First-principles data

Calculations on the band of the O-H stretch of weakly hydrogen-bonded OH bonded to Si (one mode per cell) at the reacting site before the step O-MoCl4* + H2O → O-MoCl3(OH)* + HCl (earlier: MoCl5 binds at O-H and loses Cl as HCl) on α-cristobalite SiO2(101) with 4.9 single silanols per nm² (1.6 nm² cell) with rev-vdW-DF2 (remark: not checked against measurements) yield an IR band intensity per simulation cell (electric field along the surface normal) of 5.8 km/mol.